Computed values

hybrid DFT (HSE06) gives orthorhombic Cr7IrN16 (Amm2) a calculated band gap of 0.00 eV. DD-r²SCANH with spin-orbit coupling predicts that Ga7Te10 (R32) has a calculated band gap of 1.65 eV. hybrid DFT (HSE06) gives trigonal Bi2Sn2Te5 (P-3m1) a calculated band gap of 0.62 eV. an optimally tuned hybrid with spin-orbit coupling gives rhombohedral CdAlSbSe (R3m) a calculated band gap of 1.31 eV.